V5S8 (pentavanadium octasulfide) (P2/m, #10)
functional: DFT (r2SCAN)
shear modulus μ: 28 GPa
Young modulus: 69 GPa

LaThRu2 (I-4m2, #119)
functional: DFT (r2SCAN)
magnetic moment per atom: 0.00 μB per atom

ScBe2 (P6/mmm, #191)
functional: DFT (r2SCAN)
ΔE_f: -0.05 eV atom⁻¹

corundum-type Ti2O3 (R-3c)
functional: DFT (r2SCAN)
magnetic moment per atom: 0.00 μB per atom

GeSiS3 (P2_1/c, #14)
functional: hybrid DFT (HSE06)
computed band gap E_g: 2.90 eV

ScZr2Ni2 (C2/m, #12)
functional: DFT (r2SCAN)
shear modulus μ: 34 GPa
Young modulus: 94 GPa

AgMg2InS4 (Pmn2_1, #31)
functional: DFT (r2SCAN)
ρ: 3.51 g/cc
energy relative to competing phases: 14 meV atom⁻¹
cohesive energy (E_coh): 3.68 eV atom⁻¹

Cu3HgTeI3 (R3m)
functional: DFT (r2SCAN)
ρ: 6.28 g/cc
energy relative to competing phases: 61 meV atom⁻¹
cohesive energy (E_coh): 2.44 eV atom⁻¹